Calculated properties

Formula, Symmetry, System, Functional, Remark, Result
isolated slab with 3 metal-atom layers built from bulk P21/c ZrO₂ in the (111) orientation, -, with 4 H2O taken up on each face per 49 Å² cell, HSE06 on r2SCAN+rVV10 geometries, this method missed its lab check; sensitive to the arrangement of H; the k-mesh can miss a band edge, "IP (bulk VBM, average of both sides) 7.08 eV"
polar o-Hf₀.₅Zr₀.₅O₂ with 3.12% of the cations replaced by Mg and 1.56% of the O sites left vacant as compensation, -, "clamped to the polar phase's (001) plane at 0% biaxial strain, in its own lowest orientation, one quasi-random Zr16Hf15MgO63 cell", r2SCAN, not checked against measurements, smallest pseudocubic lattice constant 5.049 Å; middle pseudocubic lattice parameter 5.089 Å; length of the longest pseudocubic cell edge 5.258 Å
amorphous phase of In-Ga-Zn-O with 1:1:2 cation stoichiometry, -, "O vacancy (charge +1; the missing O was bonded to 1 In, 1 Ga and 2 Zn; nearest metals In at 1.6 Å, Zn at 2.3 Å, Zn at 2.5 Å, Ga at 2.7 Å and Zn at 3.5 Å)", HSE06 on r2SCAN geometries, not checked against measurements; a learned potential made the glass; this form is never the stable one in HSE06, "second-moment width √M_2 of the full In, Ga and H ESR hyperfine envelope 557.2 mT; rms EPR linewidth ΔB_rms (whole pattern, In, Ga and H hyperfine structure, top-contributing nucleus left out) 2.3 mT; effective fraction of the ~160-atom cell over which the spin is delocalised (participation ratio) 0.027"
amorphous In-Ga-Zn oxide (In:Ga:Zn = 1:3:2), -, "Zn atom (neighbours O at 1.90, 1.96, 1.98 and 2.05 Å; nearest metal Zn at 2.84 Å; 4.66 Å from the defect) at interstitial H (charge 0; as H on metal; nearest metals Zn at 1.6 Å, In at 2.2 Å, Ga at 2.5 Å, Ga at 3.1 Å and Ga at 3.2 Å)", HSE06 on r2SCAN geometries, a learned potential made the glass; the structure isn't a minimum in HSE06; the isotropic part lacks core polarization; this form is never the stable one in HSE06, Fermi contact term a_iso for ⁶⁷Zn -15.5 MHz; smallest-magnitude ⁶⁷Zn A-tensor principal component -11.0 MHz; intermediate-magnitude ⁶⁷Zn A-tensor principal component -15.7 MHz; largest-magnitude principal value of the ⁶⁷Zn hyperfine tensor -19.8 MHz
pair of neutral Be and Zr atoms in vacuum, -, "lowest electronic state found, spin-unrestricted", scalar-relativistic r2SCAN, -, expectation value of S² at a separation of 0.8 Å 0.00; expectation value of S² at a separation of 0.9 Å 0.00; expectation value of S² at a separation of 1 Å 0.00; expectation value of S² at a separation of 1.1 Å 0.00; expectation value of S² at a separation of 1.2 Å 0.00; expectation value of S² at a separation of 1.3 Å 0.00
cubic BAs, -, "Cr dopant on a B site (Cr_B), charge +1, 2 unpaired electrons", HSE06, "from a small supercell, whose images affect the defect strongly", Cr–As distance to the 4 nearest As neighbors 2.30 Å; longitudinal force constant Φ_L(Cr–As) for the 4 As atoms nearest to Cr 12.6 eV/Å²
transition state of the gas-phase abstraction Ni(dmap)2 + H → Ni(CH3N(CH2)CH2CH(CH3)O)(dmap) + H2, -, doublet path; dmap: 1-dimethylamino-2-propoxide, ωB97X-D3(BJ), spin-contaminated, interatomic distance R(C-H) of the cleaving bond 1.35 Å; Mayer bond order for the C-H bond being cleaved 0.48; r_H–H (bond being formed) 0.96 Å; H-H Mayer bond order (forming bond) 0.50
dissociation of adsorbed H₂ into 2 adsorbed H atoms on Ir(111) at a F precoverage of 7.8 nm⁻², -, 1.03 nm² cell, rev-vdW-DF2, -, hydrogen–hydrogen distance in the transition structure (bond being broken) 1.13 Å; magnitude of the TS imaginary frequency with the slab atoms held fixed 368 cm^-1; Bader charge on the adsorbate in the transition state (net) 0.14 e; zero-point energy correction to the forward activation energy -0.07 eV
bulk crystalline MgCl₂, R-3m, etch reaction MgCl2(s) + 2 PMe3(g) → MgCl2(PMe3)2(g), rev-vdW-DF2//r2SCAN+rVV10, only r2SCAN+rVV10 has a lab check's verdict, "overall reaction energy, normalised to the number of atoms removed 0.48 eV"
non-crystalline HfO₂ with 6.7 surface OH groups per square nanometer, -, "reaction O-H* + RuO4 → O-RuO3(OH)*, 1.19 nm² cell", HSE06-D3(BJ)//r2SCAN+rVV10, r2SCAN+rVV10 missed its lab check on barriers; a structure isn't fully relaxed; one patch of a glass that a learned potential made, reaction barrier from the adsorbed state 1.54 eV
a-InGaZnO₄ (cooling rate 270 K/ps), -, O atom (of those within 4 Å) whose 1s level changes most at an O vacancy (charge 0), r2SCAN with half a core hole, such values missed their lab check; a learned potential made the glass; some sites aren't minima in HSE06; some sites include a lasting rearrangement of the glass, "defect-induced shift of the O K-edge XANES centroid for the same atom (mean of 16 sites) -0.14 eV; defect-induced shift of the O K-edge XAS centroid for the same atom (lowest of 16 sites) -0.58 eV; shift in the centre of gravity of the O K-edge absorption with respect to the same atom in the absence of the defect, maximum across 16 sites 0.16 eV; SD (1σ) of the shift in O K-edge XANES centroid energy over 16 sites 0.20 eV"
NH₂ adsorbate layer on the mixed Mo–N termination of β-Mo₂N(001), -, 1.08 nm² cell, rev-vdW-DF2, -, work function at an adsorbate density of 10.2 nm⁻² 3.23 eV; Bader net charge per adsorbed species (mean) at 10.2/nm² -0.46 e; work function at an adsorbate density of 11.1 nm⁻² 3.42 eV; Bader net charge per adsorbed species (mean) at 11.1/nm² -0.44 e; work function at an adsorbate density of 12.0 nm⁻² 3.34 eV; Bader net charge per adsorbed species (mean) at 12.0/nm² -0.44 e
an N dangling bond (backed by three Si) near the interface of Si3N4 on Si(111), -, "5.1 Å into the amorphous Si3N4 from interface 1, Fermi level at the VBM of Si, against H2 molecules", r2SCAN, one site in one model; not checked against measurements, "formation energy in charge state -1, referenced to the H-passivated site 0.84 eV"
"solution-phase Si-Si bond oxidation of Si(SiH₃)₂(OH)-SiH₃ (Si cluster model, oxidizer: Br₂, solvent: water)", -, "3 further explicit waters, etchant at 1 mol/L, one-step oxidation", r2SCAN-D4/SMD//B3LYP-D4, this method missed its lab check; the change with temperature is unreliable, common logarithm of the transition-state theory (TST) rate per bond per second in 1 molar etchant at 80 °C 5.1
(110)-oriented silicon with hydrogen surface termination outside the reaction site, -, "band of the scissor of NH2 bonded to Si (one mode per cell) at the reacting site after the step NH3(g) → NH2* + H* (at two bonded surface atoms (bare Si and bare Si)), 1.3 nm² cell", r2SCAN+rVV10, the product may have lower forms, harmonic vibrational frequency 1564 cm^-1; harmonic frequency of the deuterated isotopologue (D replacing H) 1164 cm^-1
orthorhombic TiZn₁₆, Cmcm, -, RPBE//rev-vdW-DF2, not checked against measurements, formation energy -0.05 eV/atom
c-C5H6/CoSi(100) (Co/Si-terminated), -, -, r2SCAN+rVV10//rev-vdW-DF2, the same calculation in rev-vdW-DF2 missed its lab check; the slab's lower magnetic state isn't used, binding energy to the surface (negative if bound) -1.76 eV; formation energy with CH₄(g) and H₂(g) as reference states 5.00 eV
heavily silicon-doped β-Ga₂O₃ (C2/m) with dopants occupying 8.33% of the gallium sites (3.2×10²¹ atoms/cm³), -, "periodic array of neutral dopants, site beside 4 O, at the undoped r2SCAN lattice, no spin-orbit coupling", HSE06 on r2SCAN geometries, this method missed its lab check, "optical effective mass along a of the undoped host in the rigid-band approximation at the same electron concentration 0.591 mₑ; m*_opt along b (rigid-band model of the undoped host at the same electron density) 0.556 mₑ; optical mass m*_opt normal to the ab plane (undoped host, rigid bands, same electron concentration) 0.546 mₑ"
rhombohedral YNi₁₂B₆, R3̄m, r2SCAN structure, LAK + Boltzmann transport with a constant mean free path, the same calculation in r2SCAN missed its lab check, Hall carrier concentration n_H at 295 K (from the magnitude of the mean R_H) 23.0 ×10²² cm⁻³; μ_H/λ at 295 K (mean free path λ in nm) 0.198 cm² V⁻¹ s⁻¹
triclinic ordered GeSe₀.₇₅S₀.₂₅, P1̄, "interstitial Cl (Clᵢ), an ordered alloy", r2SCAN+rVV10 with HSE06 band edges, a lower state may be missing; such peaks were too low in GaN, photoluminescence peak energy for radiative recombination of a conduction-band electron with the defect in charge state 0 0.59 eV
the gas-phase reaction Al(CH3CH(CH2)CH3)2(MeCp) → Al(CH3CH(CH2)CH3)(MeCp)(CH3) + CH3CHCH2, -, -, r2SCAN-D4//PBE0-D3(BJ), not checked against measurements, Δ_rH(298 K) 81.1 kJ/mol
α-cristobalite SiO2(101) with 4.9 single silanols per nm², -, "band of the bend of OH bonded to Hf and Si (one mode per cell) at the reacting site after the step Hf-O-H* + HfCl4 → Hf-O-HfCl3* + HCl (earlier: HfCl4 binds at O-H and loses Cl as HCl, then H2O replaces the grafted group's Cl with OH, releasing HCl (three times)), 1.6 nm² cell", PBEsol, such values missed their lab check in r2SCAN+rVV10; the product may have lower forms, harmonic vibrational frequency 1057 cm^-1
the gas-phase reaction Te(NEtMe)2 → Te(NEtMe) + NEtMe, -, -, a collision-limit estimate on ωB97M-V//PBE0-D3(BJ), not checked against measurements, upper-limit estimate of log10(k_∞ / s⁻¹) at T = 200 °C 2.1; upper-limit estimate of log10(k_∞ / s⁻¹) at T = 300 °C 5.4; upper-limit estimate of log10(k_∞ / s⁻¹) at T = 400 °C 7.6
gaseous AuMe(PF3), -, -, PBE0-D3(BJ), -, "Au-C bond distance, center to ligand 2.046 Å; Au-P bond distance, center to ligand 2.222 Å; IAO net atomic charge on the central gold atom 0.28 e; q_Bader(Au), central atom 0.04 e"